Compound & Symmetry & System & Functional & Remark & Result \\
\hline
zinc-blende SiGe & F-43m, no. 216 & boron interstitial (B(i)), ordered compound, not a random alloy, M_tot(q = 0) = 1 μB, M_tot(q = -1) = 0 μB, q = 0 in a local, not global, energy minimum & DD-r2SCAN & one charge is never the lowest (negative U) & E(0/−) - E_VBM 0.48 eV; E_CBM - E(0/−) 0.62 eV \\
cubic SiC (3C, F-43m) with 6.25% of the carbon atoms replaced by aluminum (3.0×10²¹ cm⁻³) & - & periodic charge-neutral doping, pristine r2SCAN lattice constants, SOC not included & r2SCAN & not checked against measurements; its carriers are neither clearly free nor bound & doping-induced shift of the lowest level of the split conduction band edge (minority spin) -0.239 eV; share of the minority-spin CBM spectral weight carried by the lowest split level 27 %; energy of the second-lowest minority-spin CBM-derived level relative to the undoped CBM 0.180 eV; minority-spin spectral weight of the second-lowest level of the split conduction band edge 66 % \\
4H-SiC & P63mc & Mg on Si's site next to interstitial O, 4H polytype, charge -2, C1 symmetry, local vibrational mode: the 2nd highest of 2 found about its light atoms, mostly of atoms other than the defect's O & HSE06 at r2SCAN's lattice & - & ω_harm 1104 1/cm \\
interstitial H near the interface of HfO2/SiO2 on Si0.75Ge0.25(001) strained to Si & - & 0.7 Å into the amorphous SiO2 from interface 4, the lower (001) face of Si0.75Ge0.25 against SiO2, bonded to 1 O at charge +1, bonded to 1 Si at charge -1 & HSE06 & one site in one model; the defect moves or rebonds away from this site & integrated spin density in charge state 0 1 μ_B; distance from the H atom to its nearest bonded neighbour, H, charge state 0 0.748 Å; net atomic charge on the H atom from IAO population analysis, charge state 0 0.03 e; largest Hirshfeld atomic magnetic moment, on Si, in charge state 0 0.53 μ_B \\
AlH(CH3)(ads) on NiAl(110) with Al/Ni termination & - & - & optB88-vdW//rev-vdW-DF2 & the same calculation in rev-vdW-DF2 missed its lab check & formation energy relative to Al(s) and CH4(g) -0.54 eV \\
vacancy of P beside a vacancy of P in the same plane in free-standing monolayer phosphorene & - & - & HSE06 & such values missed their lab check & E(0/−) - E_VBM 1.84 eV; E_CBM - E(0/−) -0.25 eV; (0/-1) charge transition level relative to the vacuum level -3.62 eV \\
TaN & P-6m2, no. 187 & (10-10)-oriented surface, WC-type, 17.8 Å thick slab, relaxed (1×1) surface cell, cleaved between atomic layers 1.70 Å apart, opposite faces N- and Ta-terminated, Ta atom 0.60 Å below the topmost atom of the N-terminated face & r2SCAN & - & outward displacement from the ideal bulk position 0.06 Å; in-plane displacement from the bulk position 0.00 Å; Bader charge 2.08 e; nearest Ta–N separation 2.143 Å \\
Si(100)-(2×1) with every dimer capped by one OH and one H, the OH groups aligned on one side of the row & - & O atom (in C3H7O; bonded to C, and to Si of the surface) of reacted acetone (turned into C3H7O (with H from the slab, on Si)), surface coverage 0.85 nm⁻² & HSE06 ΔSCF on r2SCAN+rVV10 geometries & other products may be lower & binding energy E_b of the oxygen 1s level with respect to the vacuum level of the surface without adsorbates (calibrated to one measured line) 535.78 eV \\
Rh & Fm-3m, no. 225 & isolated 1.76 nm thick (111) slab, 8 atomic planes, ordered array of 8 H adatoms per nm² on the upper surface, at 300 K, current flow in the [10-1] direction & r2SCAN & not checked against measurements; magnetic here, unlike the bulk, perhaps spuriously; functionals differ widely on its moments & ballistic conductance per unit width 37.8 G₀/nm; ballistic conductance per unit cross-sectional area 1.67 ×10¹⁵ S/m²; area-normalized ballistic conductance relative to bulk 0.720; ratio of electrical conductivity to that of the bulk for a common constant relaxation time 0.521; relative contribution of the majority spin channel to the total ballistic conductance 50 % \\
GaAs & F-43m, no. 216 & shear plane (111), shear direction [11-2], isotropic tension held at 2 GPa, remaining stresses relaxed, with the hydrostatically expanded crystal as the stress and strain reference & r2SCAN & - & strain perpendicular to the slip plane at a shear strain of 42% -1.0 %; strain perpendicular to the slip plane at a shear strain of 45.5% -1.5 %; strain perpendicular to the slip plane at a shear strain of 49% -1.9 %; strain perpendicular to the slip plane at a shear strain of 52.5% -2.2 % \\
SiF adsorbed on Ru/Si-terminated CsCl-type RuSi(110) & - & 0.97 nm² surface supercell & rev-vdW-DF2 & not checked against measurements; lies above a mixture of thinner and denser layers in rev-vdW-DF2 & mean energy of formation per adspecies at a surface density of 6.2 nm⁻², relative to HF(g), SiH4(g) and H2(g) -1.71 eV \\
chlorinated monoclinic HfO2(-111), with 2.3 terminal Cl and 6.9 bridging Cl per nm² & - & recoil ejection of Cl from the surface, 1.31 nm² slab at 0 K, outermost Cl launched along the outward normal, 1 bond to substrate Hf & r2SCAN & not checked against measurements & energy to remove a neutral Cl atom to infinity without relaxation 5.28 eV \\
bare (111) face of copper & - & reaction MoCl5 → MoCl4* + Cl* at a full inhibitor layer of pyridine (bound by pyridine → C5H4N* + ½ H2; 4.7 per nm²), 1.48 nm² surface unit cell, gas-phase pressure of 10 Pa & transition-state theory on rev-vdW-DF2//r2SCAN+rVV10 & not checked against measurements; a product has no bond to the surface, and might desorb; each molecule is taken to wait as the bound ion; from a constrained structure, not a true saddle; the inhibitors move aside, over an unknown barrier; the top may be a constrained point on the way into the layer; with estimated vibrations & log10(k_−1/s⁻¹) for the reverse step at 400 °C 7.5 \\
amorphous InGaZnO4 of low density (4.75 g/cm³) & - & O atom (bonded to 1 In, 1 Ga and 1 Zn; 3.59 Å from the defect) at interstitial H (charge +1; as a hydroxyl; nearest metals Zn at 2.4 Å, Zn at 2.4 Å, Ga at 2.7 Å, In at 2.9 Å and Zn at 3.4 Å) & r2SCAN & not checked against measurements; a learned potential made the glass; without the cell's charged background, about 0.2 eV higher per unit of positive charge; with the core hole its sign may differ & initial-state O 1s core-level binding energy shift relative to the O average in the defect-free film -0.34 eV; ΔE_B(O 1s, initial state) with respect to the same site in the defect-free cell 0.15 eV \\
electron-induced fragmentation of gas-phase TeI into I⁺, a neutral tellurium atom and 2 outgoing electrons & - & - & r2SCAN-D4//ωB97X-D3(BJ) & not checked against measurements & thermochemical threshold E_th(0 K) 12.28 eV \\
amorphous multicomponent oxide with In, Ga and Zn cations in a mole ratio of 1:1:4 & - & Zn atom (bonded to 5 O at 2.00 to 2.24 Å), defect-free quenched configuration #1 & LAK on r2SCAN geometries & such values missed their lab check; a learned potential made the glass & ⁶⁷Zn NMR quadrupolar coupling parameter C_Q 13.9 MHz \\
bare WC(0001), ending in W & - & bis(ethylcyclopentadienyl)ruthenium adsorbed on a full inhibitor layer of aniline (bound by aniline → C6H6N* + ½ H2; 3.4 per nm²), less one molecule per cell,, 0.88 nm² cell & transition-state theory on rev-vdW-DF2//r2SCAN+rVV10 & not checked against measurements; crowded by its periodic images; with estimated vibrations & Arrhenius activation energy E_a,des for desorption of the intact molecule, T = 250 °C 1.10 eV; base-10 logarithm of the rate constant for desorption of the intact molecule in s⁻¹ at 150 °C 5.1; base-10 logarithm of the rate constant for desorption of the intact molecule in s⁻¹ at 250 °C 7.7; base-10 logarithm of the rate constant for desorption of the intact molecule in s⁻¹ at 350 °C 9.3 \\
Si,C-codoped wurtzite AlN with 4.17% of the cation sites occupied by Si and 4.17% of the anion sites by C & - & zero stress, one Al46Si2C2N46 special quasirandom structure (SQS), single-domain & HSE06 & not checked against measurements & piezoelectric coefficient e33 1.54 C m⁻²; piezoelectric coefficient e31 -0.60 C m⁻²; piezoelectric coefficient e15 -0.31 C m⁻²; e31,f -1.04 C m⁻² \\
SiH3OC(CH3)(CHC(CH3)(O)) on Mo(110) & - & - & RPBE//rev-vdW-DF2 & the same calculation in rev-vdW-DF2 missed its lab check on binding energies; a lower, chelated state may have been missed; some starts fell apart, so it may be short-lived & harmonic ΔG_ads at 200 °C, 10 Pa -0.88 eV; harmonic ΔG_ads at 300 °C, 10 Pa -0.56 eV; harmonic ΔG_ads at 400 °C, 10 Pa -0.24 eV \\
amorphous multicomponent oxide with In, Ga and Zn cations in a mole ratio of 1:3:6 & - & Zn atom (bonded to 4 O; 3.05 Å from the defect) at an O vacancy (charge +2; the missing O was bonded to 1 In and 2 Zn; nearest metals In at 2.3 Å, Zn at 2.6 Å, Zn at 2.9 Å, Zn at 2.9 Å and Zn at 3.1 Å) & HSE06 on r2SCAN geometries & such values missed their lab check; a learned potential made the glass & ⁶⁷Zn NMR quadrupolar coupling parameter C_Q 21.2 MHz \\
gaseous GeH2(NH3)⁺ & - & doublet, cation of: amminedihydridogermanium & ωB97X-D3(BJ) & - & zero-point energy correction 1.478 eV; lowest normal-mode frequency (harmonic) 132 1/cm; maximum harmonic vibrational wavenumber 3544 1/cm \\
TiSi2 & Cmcm & stoichiometric crystal & RPBE + transition-state theory with r2SCAN vibrations & the same calculation in r2SCAN missed its lab check on diffusion in compounds; leaves out a mechanism that could be faster; a lower path may exist & local Arrhenius slope −k_B ∂ln D/∂(1/T) at 300 °C for net-transport, non-tracer D of whole formula units along a 3.79 eV; log10[D_f.u. (cm² s⁻¹)] for net mass transport, not tracer diffusion, at 100 °C, ∥ a -50.1; log10[D_f.u. (cm² s⁻¹)] for net mass transport, not tracer diffusion, at 300 °C, ∥ a -32.2; log10[D_f.u. (cm² s⁻¹)] for net mass transport, not tracer diffusion, at 400 °C, ∥ a -27.3 \\
N at the coincidence interface of Mo(110) with N-terminated TiN(111) & - & most stable interstitial site, one solute atom per 0.98 nm², matched at 14:13 surface cells, rotated by 0.8°, TiN strained by 0.2% and -2.7% & r2SCAN & not checked against measurements; an idealized interface, with no sites tried inside the TiN & solute trapping energy relative to an interstitial site in bulk Mo, negative if trapped -1.87 eV \\
gas-phase dissociative electron attachment e⁻ + BuPO3H2 → CH3CHCH2CH2P(O)(OH)2 + H⁻ & - & parent molecule: butylphosphonic acid & r2SCAN-D4//ωB97X-D3(BJ) & not checked against measurements & thermochemical threshold E_th(0 K) 3.24 eV \\